Calculated properties

DD-PBE0 on r²SCAN geometries run on an extra Rh atom in hydrogenated amorphous silicon carbide (SiC:H) with 42% H, mean over cells' lowest sites (remark: not checked against measurements; the glass is a bond-switching model; a charge between them is left out, as it didn't stay on the guest) finished: trap level Et − Ev (+3/+1) = 0.09 eV